Computed values

orthorhombic Al3B5N8 (Pmm2) (at 1 GPa) was studied in LDA, where its mean electron mass equals 0.75 m_e.

monoclinic intermetallic Ag3Zn3AlSn (Pm) was studied in PBEsol, where its volume equals 17.3 Å³/atom.

trigonal GeO8Si2Sn (P3) (+0.8% biaxial strain in the (0001) plane) was studied in PBE, where its mean electron mass equals 0.65 m_e.

CrCS (Pmn21) (-1.5% uniaxial strain along [001]) was studied in LDA, where its density of states within about 0.2 eV of the Fermi level equals 0.635 states/eV per atom.

Within PBE, monoclinic MgN8Si2Sn2Zn3 (C2) (+1.2% uniaxial strain along [100]) is found to have a hole mass (harmonic mean over directions) of 1.169 m_e, an energy relative to the unstrained cell of 1.047 meV/atom and a uniaxial stress, positive in tension of 2.361 GPa.

Ca3Pb (Pm-3m) (-0.8% uniaxial strain along [001]) was studied in AM05 (remark: doubtful), where its density of states within about 0.2 eV of the Fermi level equals 0.290 states/eV per atom.

Within PBEsol, L12 MnNi3 (remark: doubtful) is found to have a mean Fermi velocity of 2.316 10⁵ m/s.

Within r2SCAN, monoclinic AlLiNbO6Sb (Pm) is found to have a theoretical smallest direct gap of 3.232 eV.

tetragonal intermetallic Co2HfPt2 (I4/mmm) was studied in r²SCAN+rVV10, where its net moment equals 0.72 μB/atom.

hexagonal intermetallic PdFe (P-6m2) was studied in PBEsol, where its elastic constant C11 equals 295.6 GPa, its elastic constant C12 equals 152.3 GPa, its elastic constant C13 equals 124.1 GPa, its elastic constant C33 equals 342.8 GPa, its elastic constant C44 equals 62.76 GPa and its Poisson's ratio (Hill average) equals 0.331.

Au2PdSn3 (P-3m1) was studied in PBEsol, where its lowest optical phonon at the zone centre (negative if imaginary) equals 33.03 cm⁻¹.

Within PBEsol, Ti4W3IrSi8 (Pm) (at 4 GPa) is found to have a volume of 13.8 Å³/atom.

rhombohedral Hf4S7Se (R3m) was studied in HSE03, where its theoretical band gap equals 1.10 eV.

Within r2SCAN, a freestanding sheet of copper tin oxide CuSnO2 (+0.75% biaxial strain in its plane) (remark: doubtful) is found to have a density of states within about 0.2 eV of the Fermi level of 0.230 states/eV per atom.

Within PBEsol, cubic barium nickel tungsten selenide Ba2NiWSe6 (Fm-3m) is found to have a density of states within about 0.2 eV of the Fermi level of 0.695 states/eV per atom.

rhombohedral InSbSe3 (R3m) was studied in MACE-MPA-0+D3(BJ) (machine-learned potential), where its shear modulus (Hill average) equals 13.98 GPa, its Young's modulus (Hill average) equals 37.37 GPa, its elastic constant C11 equals 69.81 GPa, its elastic constant C12 equals 41.98 GPa, its elastic constant C13 equals 21.58 GPa and its elastic constant C33 equals 48.42 GPa.

monoclinic tantalum niobium carbide Ta2Nb3C5 (C2/m) (on the lattice of Ta2Nb3N5) was studied in PBEsol, where its density of states within about 0.2 eV of the Fermi level equals 0.313 states/eV per atom.

Within PBE, rhombohedral intermetallic CoAuIn4 (R-3m) is found to have a volume of 22.3 Å³/atom.

LaTi2AlO6 (Cm) (on the lattice of LaTi2SbO6) was studied in LDA, where its theoretical band gap equals 0.00 eV.

BaMnSb2 (I4/mmm) (at 8 GPa) was studied in r2SCAN, where its change in volume equals -13.79 %.

Within PBEsol, rhombohedral indium gallium aluminum oxide InGa2AlO6 (R3) (+3% uniaxial strain along [0001]) is found to have an energy relative to the unstrained cell of 6.802 meV/atom and a uniaxial stress, positive in tension of 7.727 GPa.

Within PBE, tetragonal BeCd2SSe2 (I-4m2) is found to have a bulk modulus of 56 GPa.

TiNiSi2 (P4/mmm) (+1.6% uniaxial strain along [001]) was studied in PET-MAD-S 1.6 (machine-learned potential), where its volume equals 12.6 Å³/atom.

HfPdGe (P4/nmm) was studied in PET-OMAD-S (machine-learned potential) (remark: without LO-TO splitting), where its top optical phonon equals 231 cm-1.

Within PBEsol, tetragonal scandium barium niobium oxide ScBa2NbO6 (P4/mmm) (+4.5% biaxial strain in the (001) plane) is found to have a lattice constant a of 4.283 Å, a lattice constant c of 8.077 Å, a density of 5.699 g/cm³, a mean distance to the nearest neighbour of 2.211 Å, a shortest distance from Nb to its first shell of neighbours of 1.907 Å and a longest distance from Nb to its first shell of neighbours of 2.142 Å.

rhombohedral arsenic triiodide (AsI3) (R-3) was studied in PBE+D3(BJ), where its energy of formation equals -0.52 eV/atom. In experiments on it, the formation enthalpy is -58.2 kJ/mol (D0_5, trigonal, 298 K).

Within PBE, hexagonal intermetallic CoAg2Cu (P-6m2) is found to have a volume of 14.8 Å³/atom.

monoclinic GeN4Si2 (Cc) (-0.5% uniaxial strain along [010]) was studied in GFN1-xTB (tight binding), where its theoretical smallest direct gap equals 3.717 eV.

cubic chromium monosilicide (CrSi) (P2_13) (+3% biaxial strain in the (001) plane, other dimensions held) was studied in PET-OMAD-S (machine-learned potential), where its energy relative to the unstrained cell equals 28.52 meV/atom and its mean in-plane stress, positive in tension equals 12.11 GPa.

YAl2 (Fd-3m) (on the lattice of LuAl2) was studied in PBEsol (remark: without LO-TO splitting), where its top optical phonon equals 433 cm-1.

monoclinic platinum nickel germanide PtNiGe2 (P2_1/c) (-3.6% uniaxial strain along [001]) was studied in PBEsol (remark: doubtful), where its energy relative to the unstrained cell equals 9.776 meV/atom.

B1 aluminum nitride (+1.2% shear strain between [001] and [110]) was studied in GW (G0W0@PBE), where its theoretical band gap equals 5.94 eV. Measurements on unstrained AlN (phase not stated) find a band gap of 6.2 eV (extrapolated to 0 K, Varshni fit).